fluorinated MgO(111), with 13.1 bridging F per nm², recoil ejection of MgF3 from the surface, kick along the outward normal to the group MgF3 as a whole with ligands that it shared with its neighbours, which has 3 Mg-O and 6 F-Mg bonds to the surface and whose Mg lies 0.96 Å below the highest atom, 0.91 nm² cell at 0 K, one trajectory after a recoil of 19.11 eV by r2SCAN molecular dynamics -> magnetic moment within the MgF3's atomic spheres (at 8.02 fs) 0.00 μB, magnetic moment within the MgF3's atomic spheres (at 16.02 fs) 0.00 μB, magnetic moment within the MgF3's atomic spheres (at 25.92 fs) 0.00 μB, magnetic moment within the MgF3's atomic spheres (at 36.05 fs) 0.00 μB, magnetic moment within the MgF3's atomic spheres (at 47.77 fs) 0.00 μB, magnetic moment within the MgF3's atomic spheres (at 61.13 fs) 0.00 μB